DFT results

When neutral antisite Pd on the Bi sublattice (5-fold site) in Bi3GePd4Sr2 [No. 115] (30-atom cell) is calculated with WC, the near-Fermi-level density of states (DOS, window half-width ≈ 0.4 eV) is 0.541 states/eV per atom. We ran MS-PBEl on a neutral vacancy on the Sr sublattice in Ir4MgSb3Sr2 [No. 115] (30-atom cell) and found that its near-Fermi-level density of states (DOS, window half-width ≈ 0.4 eV) is 0.504 states/eV per atom. When Ni-site Au in BaCaNi2Si2 [No. 99] (1 in 8) is calculated with SG4, the near-Fermi-level density of states (DOS, window half-width ≈ 0.4 eV) is 0.697 states/eV per atom. We ran SOGGA on Mg-site Li (12-fold site) in Ag4Mg8Y [No. 12] (1 in 16) and found that its near-Fermi-level density of states (DOS, window half-width ≈ 0.4 eV) is 0.506 states/eV per atom. When Cd substituting for Sb in Ti2PSb [P63/mmc] (25% Cd) is calculated with DFT (PBEsol), the near-Fermi-level density of states (DOS, window half-width ≈ 0.4 eV) is 0.579 states/eV per atom. When Zr-site Fe in AlB2-type B2Zr (1 in 8) is calculated with r2SCAN meta-GGA, the near-Fermi-level density of states (DOS, window half-width ≈ 0.4 eV) is 0.145 states/eV per atom, the DOS spin polarization near E_F is -7.66 %, the net magnetic moment of the simulation cell (spin only) is 3.951 μ_B and the max. atomic spin moment m_s is 3.305 μ_B. When a neutral vacancy on the Pd sublattice (14-fold site) in Pd4Ti3 [No. 148] (28-atom cell) is calculated with HISS, the near-Fermi-level density of states (DOS, window half-width ≈ 0.4 eV) is 0.531 states/eV per atom. When Sr2AgGa3Ge4 [C222] is calculated with r2SCAN+D3(BJ), the near-Fermi-level density of states (DOS, window half-width ≈ 0.4 eV) is 0.283 states/eV per atom.